{"formula": "TiPt12In3", "sg": "P4/mmm", "xc": "DFT-r2SCAN", "magnetization M [μ_B/atom]": 0.00}
{"formula": "IrZnIn", "sg": "P42/mmc", "xc": "DFT-r2SCAN", "magnetization M [μ_B/atom]": 0.00}
{"formula": "cobalt sulfate", "sg": "Cmcm", "xc": "DFT-r2SCAN", "magnetization M [μ_B/atom]": 0.00}
{"formula": "Er2Co3Si5", "sg": "C2/c", "xc": "DFT-r2SCAN", "remark": "4f moments left out; the magnetic order is undecided", "magnetization M [μ_B/atom]": 0.07}
{"formula": "Nb2In", "sg": "I4/mmm", "xc": "DFT-r2SCAN", "magnetization M [μ_B/atom]": 0.00}
{"formula": "ZrTi2O", "sg": "Cmmm", "xc": "r2SCAN+rVV10", "magnetization M [μ_B/atom]": 0.00}
{"formula": "Ca4PdCu3", "sg": "Pmm2", "xc": "DFT-r2SCAN", "magnetization M [μ_B/atom]": 0.00}
{"formula": "LaNi4Al", "sg": "Cmmm", "xc": "DFT-r2SCAN", "magnetization M [μ_B/atom]": 0.00}
{"formula": "Ca2Fe7O11", "sg": "C2/m", "xc": "r2SCAN+U", "magnetization M [μ_B/atom]": 0.00}
{"formula": "La4GeSe3", "sg": "I4/mmm", "xc": "DFT-PBEsol", "magnetization M [μ_B/atom]": 0.00}
{"formula": "LaCuTeS", "sg": "P21/c", "xc": "DFT-r2SCAN", "magnetization M [μ_B/atom]": 0.00}
{"formula": "titanium disulfide", "sg": "R-3m", "xc": "HSE06+D3", "magnetization M [μ_B/atom]": 0.00}
{"formula": "pyrite-type palladium diarsenide", "xc": "DFT-r2SCAN", "magnetization M [μ_B/atom]": 0.00}
{"formula": "Hf5Al3", "sg": "P63/mcm", "xc": "r2SCAN+rVV10", "remark": "the magnetic order is undecided", "magnetization M [μ_B/atom]": 0.07}
{"formula": "Ge(SeO3)2", "sg": "P21/c", "xc": "DFT-HSE06", "magnetization M [μ_B/atom]": 0.00}
{"formula": "CoRuO4", "sg": "Cmmm", "xc": "DFT-r2SCAN", "magnetization M [μ_B/atom]": 0.00}
{"formula": "rubidium tetraperoxoniobate", "sg": "I-42m", "xc": "DFT-r2SCAN", "magnetization M [μ_B/atom]": 0.00}
{"formula": "silicon monoselenide", "sg": "Cmc21", "xc": "DFT-r2SCAN", "magnetization M [μ_B/atom]": 0.00}
{"formula": "BiScSe3", "sg": "Pnma", "xc": "r2SCANh", "magnetization M [μ_B/atom]": 0.00}
{"formula": "Tb2GaTe", "sg": "Cmcm", "xc": "DFT-r2SCAN", "remark": "4f moments left out", "magnetization M [μ_B/atom]": 0.00}
{"formula": "K4Ge2Si3O12", "sg": "R-3c", "xc": "DFT-r2SCAN", "magnetization M [μ_B/atom]": 0.00}
{"formula": "Y3CoO6", "sg": "Cmc21", "xc": "r2SCANh", "magnetization M [μ_B/atom]": 0.40}
{"formula": "Na2PdS2", "sg": "Cmc21", "xc": "r2SCAN+rVV10", "magnetization M [μ_B/atom]": 0.00}
{"formula": "La3CuSiS7", "sg": "P63", "xc": "DFT-r2SCAN", "magnetization M [μ_B/atom]": 0.00}
{"formula": "calcium hexafluorosilicate", "sg": "R-3", "xc": "r2SCAN+rVV10", "magnetization M [μ_B/atom]": 0.00}
{"formula": "MgSnAsP", "sg": "I212121", "xc": "DFT-r2SCAN", "magnetization M [μ_B/atom]": 0.00}
{"formula": "ordered CdTe0.2S0.8", "sg": "I-4m2", "xc": "DFT-HSE06", "magnetization M [μ_B/atom]": 0.00}
{"formula": "Ti2Pd5Pt5", "sg": "C2/m", "xc": "DFT-r2SCAN", "magnetization M [μ_B/atom]": 0.00}
{"formula": "Bi8MoAs7S24", "sg": "P1", "xc": "r2SCAN+rVV10", "magnetization M [μ_B/atom]": 0.00}
{"formula": "ErTaSi", "sg": "P4/nmm", "xc": "DFT-PBEsol", "remark": "4f moments left out; the magnetic order is undecided", "magnetization M [μ_B/atom]": 0.14}
{"formula": "Li5TaO5", "sg": "C2/m", "xc": "DFT-r2SCAN", "magnetization M [μ_B/atom]": 0.00}
{"formula": "Lu2Re3Si5", "sg": "P4/mnc", "xc": "DFT-r2SCAN", "magnetization M [μ_B/atom]": 0.00}